DFT results

cubic V3PtN in No. 221 / DFT-r2SCAN / volume: 12 Å³ per atom
orthorhombic MnGa2SbO8 in No. 65 / DFT-PBEsol / lowest optical phonon at the zone centre (negative if imaginary): 127.5 cm⁻¹
CeNi2Si2 in I4/mmm / MS2 / density of states within about 0.2 eV of the Fermi level: 1.027 states/eV per atom
tetragonal Pb2SnZnS4 in No. 123 / rSCAN / volume: 24 Å³ per atom
monoclinic K4CdZnSn2 in No. 12 / DFT-HSE06 / calculated band gap: 0.5 eV
Au5Al3 in Cmmm / DFT-PBEsol / volume: 16 Å³ per atom
hexagonal Zn3PdGa3Sn2 in No. 189 / DFT-r2SCAN (remark: doubtful: it relaxed to a cell whose proportions differ from the given one's by over 8%) / formation energy: 0.0 eV per atom
monoclinic Sr3RuO6 in No. 12, -1.5% [100] uniaxial strain / TM / density of states within about 0.2 eV of the Fermi level: 0.447 states/eV per atom / spin polarisation near the Fermi level: 99.71 % / largest spin moment on one atom: 1.336 μB
monoclinic Co2Ni3 in No. 12 / PBEsol+SOC / density of states within about 0.2 eV of the Fermi level: 1.162 states/eV per atom / largest spin moment on one atom: 1.657 μB / largest orbital moment on one atom, in size: 0.070 μB
tetragonal AgNaIn2Te4 in No. 82 / PET-OMat-S+D3(BJ) (machine-learned potential) / shear modulus (Hill average): 4.79 GPa / Young's modulus (Hill average): 13.69 GPa / elastic constant C11: 37.99 GPa / elastic constant C12: 28.06 GPa / elastic constant C13: 29.86 GPa / elastic constant C33: 34.82 GPa
rhombohedral YPd4Cu2Si in No. 166, +1.5% isotropic strain within the (0001) plane / WC / density of states within about 0.2 eV of the Fermi level: 0.481 states/eV per atom
monoclinic Ag2CdSiS3Te in No. 8, +0.8% isotropic strain within the (001) plane / DFT-r2SCAN / volume: 24 Å³ per atom
hexagonal Mn4SnSb3 in No. 187, UUD spin structure / DFT-r2SCAN / largest spin moment on one atom: 3.914 μB
Rb3CoH6 in Fm-3m / mBEEF / formation energy: -0.3 eV per atom
monoclinic C4H9N5 in No. 15, -0.5% isotropic strain within the (001) plane / optB88-vdW / energy relative to the unstrained cell: 0.061 meV/atom / mean in-plane stress, positive in tension: -0.266 GPa
tetragonal Sc2VAsO8 in No. 82, -1% [001] uniaxial strain / DFT (LDA) (remark: doubtful) / electron effective mass: 3.17 electron masses